Simulation summary

At the r2SCAN ΔSCF on r2SCAN+rVV10 geometries level, an N atom (in C6H18N3Zr; bonded to 2 C and Zr) of the adsorbed product of the step O-H* + Zr(NMe2)4 → O-Zr(NMe2)3* + HNMe2 on ZnO(0001) (wurtzite, hydroxylated, 5.6 bridging OH/nm²) (surface coverage 0.92 nm⁻²) (remark: its lab check passed, but had no case like this; the slab has an unscreened polarization field; the slab's own field lowers the top's lines by roughly 0.2 eV against the substrate's; the product may have lower forms) shows a core-level N 1s binding energy (from the vacuum level of the adsorbate-free surface, calibrated to one measured line) of 401.02 eV.
At the rev-vdW-DF2 level, SiH3-covered Mo(321) (supercell area of 1.11 nm²) shows a work function (8.1 per nm²) of 4.81 eV, a mean Bader charge per adsorbate (8.1 per nm²) of -0.36 e, a work function (10.8 per nm²) of 4.86 eV and a mean Bader charge per adsorbate (10.8 per nm²) of -0.28 e.
At the DD-RSH-CAM level, Li_i in N2OSi2 in No. 36 shows a distance from the Li atom to its nearest neighbour, O (charge +1) of 2.28 Å.
According to transition-state theory on HSE06-D3(BJ)//r2SCAN+rVV10, the reaction C4H10O3P* + H* → BuPO3H2 at a full inhibitor layer of butylphosphonic acid (bound by BuPO3H2 + OH* → PC4H10O3* + H2O; 5.4 per nm²) on amorphous Al2O3 with 7.2×10¹⁴ OH/cm² (surface cell area 1.11 nm²) (remark: r2SCAN+rVV10 missed its lab check on layers' densities and losses; a higher saddle may lie on the way; one patch of a glass that a learned potential made; the slab has a lower form) has a Arrhenius activation energy of the forward reaction (250 °C) of 1.34 eV and a log10 of the rate constant of the forward reaction in s⁻¹ (250 °C) of 0.1.
According to one-shot HSE06 on r2SCAN+rVV10 orbitals and geometries, a polar o-phase (Pca21) HfO2 (011) film with 8 layers of metal ions and vacuum on both sides (polar direction c, strained -3% along both in-plane directions, compensating ions added per 35 Å² cell: 1 OH⁻ on the positive side, 1 H⁺ on the negative side) (remark: not checked against measurements; it may have no barrier to the lower form; sensitive to the arrangement of H; only metastable; the k-mesh can miss a band edge) has an electron affinity (from the bulk band edge, polarization's positive face) of 1.75 eV and an electron affinity (from the bulk band edge, polarization's negative face) of 1.07 eV.
According to RPBE//rev-vdW-DF2, *CH3C(O)2CHC(CH2)O + *O → *CH3C(O)2CHC(CH)O + *OH on Ru(10-15) has an activation barrier from the separately adsorbed reactants of 2.06 eV.
At the ωB97M-V//ωB97X-D3(BJ) level, the gas-phase dissociative ionization e⁻ + Zr(MeCp)Me(OMe) → Zr(MeCp)Me + OCH3⁺ (rearranged) + 2 e⁻ (remark: not checked against measurements) shows a thermochemical threshold energy at 0 K of 12.31 eV.
At the ωB97M-V//ωB97X-D3(BJ) level, gaseous SrH2 (name: strontium dihydride) shows a H 1s share of the orbital emptied by vertical ionization of 91 %, a share of the orbital emptied by vertical ionization that lies outside the free atoms' occupied shells of 7 % and a root-mean-square radius of the orbital emptied by vertical ionization of 2.2 Å.